Computed values

K4Ga3AlO8 (potassium gallium aluminum oxide) (Pca2_1), temperature: 300 by Boltzmann equation in r²SCAN => average frequency-normalised phonon broadening at 300 K at the r2SCAN level 10.5 %